Calculations on AcCoPaO5 (C2/c) with r2SCAN+U yield an energy of formation of -3.2 eV/atom.
Calculations on Y2Rh2Cu (C2/c) with r²SCAN yield an energy of formation of -0.7 eV/atom.
Measurements on NiSb (P63/mmc) find a formation enthalpy of -66.2 kJ/mol (NiAs type, 298 K). Calculations on breithauptite (nickel monoantimonide) with r²SCAN yield an energy of formation of -0.3 eV/atom.
With r²SCAN, we obtain for Na$_8$P$_2$S (C2/m) an energy of formation of -0.7 eV/atom.
With r2SCAN+rVV10, we obtain for Na3TbTm2Te6 (C2/m) an energy of formation of -1.6 eV/atom.
Calculations on TiCrMn (Imma) with r²SCAN yield an energy of formation of 0.0 eV/atom.
With r²SCAN, we obtain for TaZn$_2$ (P6$_3$/mmc) an energy of formation of -0.2 eV/atom.
With r²SCAN, we obtain for Sm$_3$CuGeS$_7$ (P6$_3$) an energy of formation of -1.7 eV/atom.
With r²SCAN, we obtain for YTi$_2$Ir$_2$ (I4/mmm) an energy of formation of -0.9 eV/atom.
Calculations on Rb$_6$SnF$_{12}$ (R$\bar{3}$) with r²SCAN yield an energy of formation of -2.6 eV/atom.
Calculations on CaCu$_4$Al$_6$ (P$\bar{6}$m2) with r²SCAN yield an energy of formation of -0.3 eV/atom.
Calculations on La$_2$CoGe$_2$ (C2/m) with r²SCAN yield an energy of formation of -0.7 eV/atom.